DFT results

* orthorhombic Nb4Sn3O16 (No. 71): HSE06 hybrid DFT formation enthalpy -2.27 eV/atom
* CsYTa2O7 (Pmc21): HSE06 hybrid DFT computed energy band gap 4.89 eV